[r²SCAN] intermetallic VNi7 (space group P-6m2), neutral antisite vanadium on the nickel sublattice (site 1 of 3), 24-site supercell: average displacement of first-nearest-neighbor atoms away from the defect site = 0.002 angstrom, max. displacement of host atoms = 0.011 angstrom
[r²SCAN] Y3Sc4InN8 (space group Cm), neutral Sc vacancy (site 1 of 4), 32-atom cell: average displacement of first-nearest-neighbor atoms away from the defect site = 0.170 angstrom, max. displacement of host atoms = 0.223 angstrom
[r²SCAN] intermetallic Ti3MoAl2 (space group P-3m1), Mo_Al⁰, 54-site supercell (remark: doubtful: a label or description may not fit the structure that was computed): average displacement of first-nearest-neighbor atoms away from the defect site = -0.036 angstrom
[PBEsol] Am (space group I4/mmm), V_Am⁰, 32-site supercell: average displacement of first-nearest-neighbor atoms away from the defect site = -0.089 angstrom, max. displacement of host atoms = 0.214 angstrom
[r²SCAN] intermetallic ZrPtPdIn (space group F-43m), Pt_In⁰, 32-site supercell: average displacement of first-nearest-neighbor atoms away from the defect site = 0.049 angstrom, max. displacement of host atoms = 0.263 angstrom
[PBEsol] Mg14YMn (space group P-6m2), neutral Mg vacancy (next to 10 Mg and 2 Y), 32-atom cell: average displacement of first-nearest-neighbor atoms away from the defect site = 0.028 angstrom, max. displacement of host atoms = 1.742 angstrom
[r²SCAN] MgSc14Hf (space group P4/mmm), neutral Sc vacancy (site 5 of 5), 32-atom cell: average displacement of first-nearest-neighbor atoms away from the defect site = -0.002 angstrom, max. displacement of host atoms = 0.144 angstrom
[r²SCAN] H1 O2 Rb1 S1 (space group C2/m), V_Rb⁰ (5-fold site), 40-site supercell: average displacement of first-nearest-neighbor atoms away from the defect site = -0.027 angstrom, max. displacement of host atoms = 0.330 angstrom
[r²SCAN] titanium tungsten aluminum carbide (TiWAlC) (space group P-6m2), W_Ti⁰, 32-site supercell: average displacement of first-nearest-neighbor atoms away from the defect site = 0.010 angstrom, max. displacement of host atoms = 0.021 angstrom
[r²SCAN] cesium gold manganese bromide (Cs2AuMnBr6) (space group I4/mmm), Au_Cs⁰, 30-site supercell: average displacement of first-nearest-neighbor atoms away from the defect site = -0.109 angstrom, max. displacement of host atoms = 0.260 angstrom
[r²SCAN] intermetallic TaVW4Mo2 (space group P-4m2), Ta_V⁰, 32-site supercell: average displacement of first-nearest-neighbor atoms away from the defect site = 0.031 angstrom, max. displacement of host atoms = 0.033 angstrom
[r2SCAN+D3(BJ)] Hf3 S3 Se7 Sn2 (space group P3m1), S_Sn⁰ (site 2 of 2), 45-site supercell: average displacement of first-nearest-neighbor atoms away from the defect site = -0.105 angstrom, max. displacement of host atoms = 0.111 angstrom
[r²SCAN] Al2 As1 P1 (space group R3m), V_As⁰ (site 4 of 4), 48-site supercell: average displacement of first-nearest-neighbor atoms away from the defect site = -0.262 angstrom, max. displacement of host atoms = 0.322 angstrom
[r2SCAN+rVV10] Se3 Ta1 Te1 W1 (space group Imm2), V_W⁰, 24-site supercell: average displacement of first-nearest-neighbor atoms away from the defect site = 0.040 angstrom, max. displacement of host atoms = 0.470 angstrom
[PBEsol] erbium aluminum carbide (ErAl3C3) (space group P6_3/mmc), V_Al⁰ (3-fold site), 42-site supercell: average displacement of first-nearest-neighbor atoms away from the defect site = 0.066 angstrom, max. displacement of host atoms = 0.108 angstrom
[r²SCAN] barium silver gold sulfide (BaAgAuS2) (space group C2/m), V_Au⁰, 30-site supercell: average displacement of first-nearest-neighbor atoms away from the defect site = 0.074 angstrom, max. displacement of host atoms = 0.238 angstrom